DFT (PBE) run on indium gallium aluminum oxide In2GaAlO6 [R3], neutral missing gallium atom (VGa), 40-atom cell, chemical potentials of the pure elements finished: formation energy = 8.69 eV
PET-OMAD-S+D3(BJ) (machine-learned potential) run on Sb4SeS2Te3 [P1] finished: formation energy = -0.18 eV/atom
PBEsol+D3(BJ) run on Te5Se [P2], (100) surface, 17.4 Å film finished: ionization potential = 4.93 eV
AM05 run on ZnSiSb2 [R3m], aluminum incorporated on the silicon sublattice (AlSi), substitution level 1/13 finished: density of states within about 0.4 eV of the Fermi level = 0.215 states/eV per atom
DFT (PBEsol) run on copper gallium aluminum oxide Cu2GaAlO4 [P-3m1], neutral missing gallium atom (VGa), 32-atom simulation cell finished: net spin moment of the cell = 2.999 μB, largest spin moment on one atom = 0.232 μB
DFT (PBEsol) run on palladium nickel germanide PdNiGe [Pmn21], (100)-oriented surface, thickness t = 3.9 Å finished: surface energy = 1.63 J/m2
PET-OMAD-S (machine-learned potential) run on InGaSb2 [P3m1] (remark: without LO-TO splitting) finished: highest zone-center phonon = 197 cm-1
DFT-LDA run on Cd2AlIn3O8 [R-3m] finished: formation energy = -2.11 eV/atom